First-principles data

DFT (PBEsol) run on trigonal Y3AsBi2 [P-3m1] finished: bulk modulus = 67 GPa
DFT (PBEsol) run on monoclinic Ba2SrPbS4 [P2/m] finished: bulk modulus = 51 GPa
DFT (PBEsol) run on monoclinic Sc2MoAl2Ga [C2/m] finished: bulk modulus = 113 GPa
MACE-MPA-0 (machine-learned potential) run on rhombohedral Ti2GaC [R3m] finished: bulk modulus = 140 GPa
DFT (PBEsol) run on In4PAsSb2 [I-4] finished: bulk modulus = 51 GPa
HISS run on LaPdGe2Si [I4mm] finished: bulk modulus = 108 GPa
DFT (PBEsol) run on Ru2RhNiAl4 [Pmm2] finished: bulk modulus = 204 GPa
PET-OMat-S+D3(BJ) (machine-learned potential) run on rhombohedral ordered CdS0.4Se0.4Te0.2 [R3m] finished: bulk modulus = 50 GPa
SevenNet-l3i5 (machine-learned potential) run on hexagonal Hf4O2AsTe [P-6m2] (remark: doubtful: it relaxed to a cell whose proportions differ from the given one's by over 8%) finished: bulk modulus = 154 GPa
EAM (force field) run on tetragonal ZrPd2Au [I4/mmm] finished: bulk modulus = 155 GPa
MACE-MPA-0 (machine-learned potential) run on orthorhombic BaIn2S2Se2 [Cccm] finished: bulk modulus = 27 GPa
rev-vdW-DF2 run on trigonal HfSnSe2Te2 [P-3m1] finished: bulk modulus = 31 GPa
rVV10 run on NiSnSeS2 [C2/m] finished: bulk modulus = 30 GPa
PET-OMat-S (machine-learned potential) run on rhombohedral Y2In2AlN5 [R-3m] finished: bulk modulus = 162 GPa
PET-OMAD-S (machine-learned potential) run on cubic Au4In7Sb [P-43m] finished: bulk modulus = 70 GPa
MACE-MPA-0 (machine-learned potential) run on Y4CuZn [P4/mmm] finished: bulk modulus = 51 GPa
DFT (PBEsol) run on rhombohedral Pb4GeSe2Te3 [R3m] finished: bulk modulus = 50 GPa
MACE-MPA-0 (machine-learned potential) run on HfNbP2 [R3m] finished: bulk modulus = 127 GPa
r2SCAN meta-GGA run on hexagonal HfTe [P-6m2] finished: bulk modulus = 109 GPa
DFT (PBEsol) run on TiCoIrAl [Pmmm] finished: bulk modulus = 214 GPa
PET-OMAD-S (machine-learned potential) run on orthorhombic In5AlP6 [Pmm2] finished: bulk modulus = 67 GPa
DFT (PBEsol) run on monoclinic ordered Ga0.5Al1.5AsBi [Cm] finished: bulk modulus = 54 GPa
DFT (PBEsol) run on tetragonal YTa2Si2C [P4/mmm] finished: bulk modulus = 171 GPa
DFT (PBEsol) run on tetragonal Mg2TiRh4In [P4/mmm] finished: bulk modulus = 167 GPa